DFT results

tetragonal tungstia (P4/ncc) (+1% biaxial strain in the (001) plane) was studied in PBEsol, where its highest zone-centre vibration of the computed cell equals 1057 cm⁻¹, its energy relative to the unstrained cell equals 1.011 meV/atom and its mean in-plane stress, positive in tension equals 1.450 GPa.
Within HSE06, AlInN$_{4}$Sc$_{2}$ (P2/m) (+3.6% uniaxial strain along [100], other dimensions held) is found to have a calculated smallest direct gap of 2.706 eV.
AgEuFSe (P4/nmm) (+2% uniaxial strain along [110]) was studied in HSE06, where its largest spin moment on one atom equals 6.877 μB, its energy relative to the unstrained cell equals 1.543 meV/atom and its uniaxial stress, positive in tension equals 1.199 GPa.
boron monoarsenide (R$\bar{3}$m) (on the lattice of BP) was studied in GW (G₀W₀@PBEsol), where its calculated band gap equals 1.00 eV. In experiments on unstrained BAs (F-43m), the band gap is 1.8 eV (approximate value).
Mo$_{3}$Nb$_{4}$Pt (Pmmm) (+4.5% biaxial strain in the (001) plane) was studied in HSEsol, where its lowest optical phonon at the zone centre (negative if imaginary) equals 71.82 cm⁻¹.
tellurium (P3$_{1}$21) (+3% shear strain between [0001] and [1-100]) was studied in HSE03, where its calculated band gap equals 0.64 eV. As measured, unstrained Te (P3121) has a band gap of 0.34 eV (300 K).
Within PBEsol, CaLaRhPt (Amm2) (on the lattice of CaLaRhNi) is found to have a lowest optical phonon at the zone centre (negative if imaginary) of 72.56 cm⁻¹.
Within r2SCAN, La$_{2}$P (I4$_{1}$/amd) is found to have a phonon-limited resistivity at 300 K of 65.4 μΩ cm.
PbSr3S4 (P4/mmm) was studied in PBEsol (remark: without LO-TO splitting), where its highest zone-center phonon frequency equals 240 cm-1.
Au$_{3}$Ba$_{2}$Ga (Pmm2) was studied in MS0, where its density of states within about 0.2 eV of the Fermi level equals 0.541 states/eV per atom.
Within PBEsol, AgGeLaSr (F$\bar{4}$3m) is found to have a calculated band gap of 0.00 eV.
KYS2 (P-3m1) was studied in r2SCAN (remark: without LO-TO splitting), where its highest zone-center phonon frequency equals 275 cm-1.
GaMgZn (F$\bar{4}$3m) was studied in PET-OMAD-S (machine-learned potential), where its longitudinal speed of sound in a polycrystal equals 4.391 km/s, its transverse speed of sound in a polycrystal equals 2.324 km/s and its elastic Debye temperature equals 291.3 K.
Within PBEsol, Cd4SSe2Te (P-4m2) is found to have an elastic constant C13 of 45.72 GPa, an elastic constant C33 of 61.55 GPa, an elastic constant C44 of 21.83 GPa, a Poisson's ratio (Hill average) of 0.364, a longitudinal speed of sound in a polycrystal of 3.606 km/s and a transverse speed of sound in a polycrystal of 1.669 km/s.
CsH$_{4}$Po$_{4}$Rb$_{3}$ (Imm2) was studied in PBEsol, where its formation energy equals -0.48 eV/atom.
Cs$_{2}$LiMn$_{2}$NaTe$_{4}$ (C222) was studied in PBEsol (remark: not the ground state), where its bulk modulus equals 20 GPa.